DFT results

- regular Si-O bond near the interface of SiO2 on Si0.75Ge0.25(001) strained to Si, 0.6 Å into the Si0.75Ge0.25 from interface 1, total charge 0, reaction: Si-O + H2 → Si-H + H-O: HSE06 (remark: one path at one site in one model; not checked against measurements) activation energy for the reverse reaction, Ea,r 0.68 eV
- gas-phase reaction CH3N(CH3)CH2CH2NCH2 → CH3N(CH3)CHCH2 + CH2NH: optB88-vdW//PBE0-D3(BJ) (remark: not checked against measurements) reaction enthalpy at 298 K 48.6 kJ mol⁻¹
- F⁻ production by DEA to gas-phase XeF₄ with XeF₃ as the neutral fragment: CCSD(T)//ωB97X-D3(BJ) (remark: not checked against measurements) thermodynamic threshold (T = 0 K) -0.84 eV
- bare Cu(100), reaction HfCl4 → HfCl3* + Cl* at a full inhibitor layer of aniline (bound by aniline → C6H6N* + ½ H2; 3.9 per nm²), 1.01 nm² cell, gas at 10 Pa: transition-state theory on rev-vdW-DF2//r2SCAN+rVV10 (remark: not checked against measurements; the inhibitors move aside, over an unknown barrier; the top may be a constrained point on the way into the layer; with estimated vibrations) Arrhenius activation energy for reaction from the adsorbed state (250 °C) 0.82 eV, log10 of the rate constant from the adsorbed state in s⁻¹ at 250 °C 5.0, log10(k_rev/s⁻¹) at 250 °C 5.8, log10 of forward reaction events per site per second at 250 °C, disregarding the reverse reaction -3.4
- NH₃ adlayer on the Al-terminated Al₃Ta(110) surface, supercell area of 1.4 nm²: r2SCAN+rVV10//rev-vdW-DF2 (remark: not checked against measurements) adsorption energy per adsorbate averaged over the adlayer, 0.7 per square nanometre, negative if bound -0.96 eV, adsorption energy per adsorbate averaged over the adlayer, 2.9 per square nanometre, negative if bound -0.78 eV, adsorption energy per adsorbate averaged over the adlayer, 4.3 per square nanometre, negative if bound -0.68 eV, adsorption energy per adsorbate averaged over the adlayer, 5.7 per square nanometre, negative if bound -0.57 eV
- rhombohedral yttrium oxide fluoride (space group R3̄m), P atom occupying a F lattice site (P_F), chemical potentials referenced to the elemental phases: rev-vdW-DF2 with HSE06 band edges (remark: not checked against measurements) defect formation energy E^f for a mid-gap Fermi level 9.66 eV, ground-state defect charge for EF − EV = Eg/2 2 e
- two-atom system of uncharged N and V in free space, most stable electronic state found: scalar-relativistic r2SCAN energy of the second-lowest electron configuration found relative to the lowest at r = 0.9 Å 0.46 eV, energy of the second-lowest electron configuration found relative to the lowest at r = 1 Å 0.85 eV, energy of the second-lowest electron configuration found relative to the lowest at r = 1.1 Å 0.28 eV, energy of the second-lowest electron configuration found relative to the lowest at r = 1.2 Å 0.33 eV, energy of the second-lowest electron configuration found relative to the lowest at r = 1.3 Å 0.60 eV, energy of the second-lowest electron configuration found relative to the lowest at r = 1.4 Å 0.40 eV
- α-cristobalite SiO₂(101) surface with 4.9 single silanol groups per nm², O atom (in a molecule with no bond to the surface; bonded to C and Hf; accepting an H bond from O) of intact adsorbed Hf(MeCp)2Me(OMe), 0.61 nm⁻² coverage: r2SCAN ΔSCF on r2SCAN+rVV10 geometries (remark: not checked against measurements) core-level O 1s binding-energy shift (relative to O bonded to C and Hf in gaseous Hf(MeCp)2Me(OMe)) 0.38 eV, initial-state part of the O 1s shift (relative to O bonded to C and Hf in gaseous Hf(MeCp)2Me(OMe)) 0.95 eV, final-state (screening) part of the O 1s shift (relative to O bonded to C and Hf in gaseous Hf(MeCp)2Me(OMe)) -0.57 eV